Within r²SCAN, Cs5K24 (space group I-43m) is found to have a bulk modulus of 3 GPa.
Within r²SCAN, magnesium chromium zirconium nitride (MgCrZr2N4) (space group I-4m2) is found to have a bulk modulus of 216 GPa.
zinc platinum selenide (ZnPtSe2) (space group P42/mmc) was studied in r2SCAN+rVV10, where its bulk modulus equals 89 GPa.
indium gallium sulfide (In7Ga5S18) (space group Cm) was studied in r2SCAN+rVV10, where its bulk modulus equals 40 GPa.